Compound & Space group & Theory & Effective mass of electrons [m0] \\
\hline
triclinic C₁₄H₁₀N₂O₂ & P1̄ & r²SCAN+rVV10 & 5.90 \\